compound	symmetry	case	theory	remark	result
calcium vanadium oxide (CaV2O5)	#11	point defect Co_{Ca}, 1 out of 4	HSE06	doubtful: the result may have an error that comes from the set-up or the analysis	mean distance from the doped site to its 8 nearest neighbours 2.419 Å
iron cobalt nickel selenide (FeCo2NiSe6)	#146	point defect Cd_{Co} (site 1 of 2), 1 out of 6	LDA	doubtful: it includes the strain energy of another functional's geometry	substitution energy 1.16 eV
yttrium indium iodide (YInI6)	#5	-	HISS	-	calculated smallest direct gap 3.004 eV
mercury thallium chloride (HgTlCl)	#129	(100) slab, 6.5-Å-thick slab	HSE12	doubtful: it includes the strain energy of another functional's geometry	surface energy 0.13 J/m²
Ca-Hg compound CaHg2	#191	neutral point defect Vac_{Ca}, 36-site supercell, μ_Hg at the Hg-rich limit	PBEsol	-	formation energy 0.64 eV
CdSbP	C2	(100) surface, 6.6 Å film	r2SCAN	-	ionization energy 4.60 eV
indium tantalum oxide (InTaO4)	#109	-	MVS	-	onset of strong absorption (10 per μm) 4.829 eV; reflectance at 589 nm 13.24 %; refractive index at 589 nm 2.144; extinction coefficient at 589 nm 0.000; refractive index at 193 nm 2.072; extinction coefficient at 193 nm 1.438
Mg-Pt-Pd compound MgPtPd2	#123	point defect Cu_{Pd}, 1 out of 16	r2SCAN	-	density of states within about 0.4 eV of the Fermi level 0.747 states/eV per atom
magnesium mercury telluride (MgHg2Te3)	#156	point defect Se_{Te} (site 3 of 6), 1 out of 18	MACE-MPA-0+D3(BJ) (machine-learned potential)	-	substitution energy -0.37 eV
BeLa3LuS7	P63	Br substituting for S (site 1 of 3), 1 in 14	PBEsol	-	substitution energy 0.34 eV
ScPdAu4	C2/m	(010) surface, 8.6 Å film	HSE12s	-	work function 4.80 eV
IrCoNi2Al4	I4mm	-	PBEsol	-	elastic constant C33 214.9 GPa; elastic constant C44 131.5 GPa; Poisson's ratio (Hill average) 0.341; longitudinal speed of sound in a polycrystal 5.903 km/s; transverse speed of sound in a polycrystal 2.898 km/s; elastic Debye temperature 421.8 K
Mo-Ru-Ir-Al compound Mo5RuIrAl	#25	-	r²SCAN+SOC	-	density of states within about 0.4 eV of the Fermi level 0.589 states/eV per atom
GeSiN2O	#9	-	MACE-MPA-0 (machine-learned potential)	-	volume 13.2 Å³ per atom
rock-salt TiC	#225	point defect Lu_{Ti}, 1 out of 16	PBEsol	-	substitution energy 2.14 eV
Nb-Co-Zn compound Nb2Co3Zn2	#166	-	MACE-MPA-0 (machine-learned potential)	-	volume 14.3 Å³ per atom
Ag-Cu compound AgCu7	#139	(100) slab, 5.5-Å-thick slab	r2SCAN	-	density of states within about 0.2 eV of the Fermi level 0.296 states/eV per atom
cesium titanium fluoride (Cs2TiF6)	#225	(110) slab, 12.7-Å-thick slab	HISS+SOC	-	calculated smallest direct gap 8.139 eV
indium gallium aluminum phosphide (InGa2Al3P6)	#115	point defect Pb_{Ga}, 1 out of 4	MVS	-	calculated widest gap near the Fermi level 1.056 eV; calculated gap between filled and empty levels 0.000 eV
Ti-Co-Al compound TiCo6Al5	#65	neutral point defect Vac_{Al} (site 2 of 3), periodic cell with 36 atoms	r2SCAN	-	mean outward shift of the defect site's first shell of neighbours -0.002 Å; largest shift of a host atom 0.074 Å
Au-Al compound AuAl7	#225	point defect Zn_{Al} (next to 12 Al), 1 out of 56	PBEsol	doubtful	density of states within about 0.4 eV of the Fermi level 0.387 states/eV per atom
SrB2MnO6	R-3	-	PBEsol+SOC	-	largest spin moment on one atom 2.741 μB; largest orbital moment on one atom, in size 0.021 μB
ZrNbW4	F-43m	Sc substituting for Zr, 1 in 4	HSE06	-	density of states within about 0.4 eV of the Fermi level 0.344 states/eV per atom
Pt-Al compound Pt2Al3	#164	point defect Bi_{Pt}, 1 out of 12	PBEsol	-	density of states within about 0.4 eV of the Fermi level 0.245 states/eV per atom
Sr-Ca-La compound Sr2Ca4La	#156	(11-20) slab, 5.8-Å-thick slab	r2SCAN	-	work function 2.69 eV
Mg-Pd-Ga compound MgPd2Ga	#225	(110) slab, 4.4-Å-thick slab	BLYP	doubtful	work function 3.46 eV
Sr2HfS4	Pbam	-	HSE12s+SOC	-	calculated band gap 2.46 eV
Ta-Cr compound Ta7Cr6	#166	(10-11) slab, 8.4-Å-thick slab	r²SCAN+rVV10	-	surface energy 3.56 J/m²
Pd4Se2Te5S	P1	-	r²SCAN+rVV10	-	density of states within about 0.4 eV of the Fermi level 0.589 states/eV per atom
titanium copper gallium nitride (Ti4CuGaN2)	#187	point defect Mn_{Cu}, 1 out of 4	r2SCAN	-	substitution energy -0.06 eV
rhombohedral As2Te3	-	ultrathin sheet, thickness of 3 layers	MVS	-	electron effective mass 0.41 electron masses
AgTlI2	I4/mcm	(100) surface, 8.2 Å film	r2SCAN	-	electron affinity 4.13 eV